| Compound | System | Theory | Remark | Result |
|---|---|---|---|---|
| bare WC(0001), ending in W | ordered monolayer of the phosphonic acid C10H6F17O3P (R-PO(OH)2 → RPO3H* + ½ H2, R = 1H,1H,2H,2H-perfluorodecyl), areal density 3.42 nm⁻², 1-molecule supercell | rev-vdW-DF2 | this kind of calculation missed its lab check; such tilts were far too large | tilt of the tails from the surface normal 36 degrees |
| oxidation of edge-site SiH-H at its Si-H bond on a Si₁₀ cage cluster capped with H (a model of the silicon (100) surface) by H2O2 in the presence of HCl in water | one-step oxidation by 1 molar preassociated etchant with 3 added explicit waters | ωB97M-V/SMD//B3LYP-D4 | this method missed its lab check | Gibbs energy of the reactant complex relative to the separated reactants (25 °C) 27.4 kJ/mol; Gibbs energy of the product complex relative to the separated reactants (25 °C) -397.2 kJ/mol |
| AlSb (F-43m) with Mg replacing 3.12% of the Al atoms (5.4×10²⁰ cm⁻³) | neutral dopant repeated periodically, cell clamped at the dopant-free r2SCAN+rVV10 lattice, SO coupling ignored | r2SCAN | not checked against measurements | Fermi level below the valence band edge 0.160 eV; Fermi level below the conduction band edge 1.609 eV |
| bare Nb(110) following oxygen adsorption, 6.5 × 10¹⁴ cm⁻² O added | removal of one surface atom as NbO2(g), 0.92 nm² surface cell | rev-vdW-DF2//r2SCAN+rVV10 | not checked against measurements; an upper bound | removal energy (at the easiest site found, with any ligands taken from the surface) 8.70 eV |
| amorphous In-Ga-Zn oxide (In:Ga:Zn = 1:3:6) | O atom (bonded to 1 In and 2 Zn; 2.74 Å from the defect) at an O vacancy (charge +2; the missing O was bonded to 4 Zn; nearest metals Zn at 2.1 Å, Zn at 2.6 Å, Zn at 2.8 Å, Zn at 2.9 Å and Ga at 3.5 Å) | r2SCAN | not checked against measurements; a learned potential made the glass; without the cell's charged background, about 0.2 eV higher per unit of positive charge; with the core hole its sign may differ | initial-state O 1s binding-energy shift (relative to its element's mean in the defect-free film) 0.05 eV; initial-state O 1s binding-energy shift (relative to the same atom without the defect) 0.71 eV |
| Cl⁻ production by DEA to gas-phase HfCl4(CO) with HfCl3(CO) as the neutral fragment | - | CCSD(T)//ωB97X-D3(BJ) | not checked against measurements | thermochemical threshold energy at 0 K 1.26 eV |
| β-Si3N4(0001) with a mixed termination of 6.0 NH2 nm⁻² and 6.0 NH nm⁻² | etch step (*N)SiF3 + SF4(g) → *N(SF3) + SiF4(g) (SF4 breaking the last Si-N back bond; once the site has reacted with 2 HF; the site also has a dative bond), 1.50 nm² surface cell | r2SCAN+rVV10 | other bonds change too; the reference surface relaxed to a lower form | length of the new N-S bond in the product 1.68 Å |
| bare a-Al2O3 | etch step *AlCl2 + HCl(g) → *AlCl2-Cl + H (on 1 O) (HCl splitting its H-Cl bond; once the site has reacted with 2 HCl), at a site with one Al that starts bonded to O at 1.84, O at 1.87, O at 1.90, Cl at 2.12 and Cl at 2.39 Å, 1.11 nm² cell | RPBE//r2SCAN+rVV10 | not checked against measurements; one patch of a glass that a learned potential made | adsorption energy before reaction (negative if bound) -0.38 eV; reaction energy (from the separated reactants to the product) -0.75 eV |